With PBE0-D3(BJ)/SMD//B3LYP-D4, we obtain for the aqueous cleavage of the Si-Cl bond of Si(OSiH3)3-Cl (a cluster model of SiO2 with leftover Cl) by HF2⁻ (3 further explicit waters, etchant at 1 mol/L, associative path) (remark: this method missed its lab check) a Gibbs energy of activation at 25 °C taken as the largest increase from the reactants or any preceding minimum of 51.0 kJ mol⁻¹ and a log10 k (Eyring, per bond, k in s⁻¹, 25 °C, 1 M etchant) of 3.9.